DFT results

compound & space group & method & S$_{undoped}$(600 K) [uV/K] & S$_{undoped}$(900 K) [uV/K] \\
\hline
As2 Cd1 & #98 & HSE06 with spin–orbit coupling & -403 & -301 \\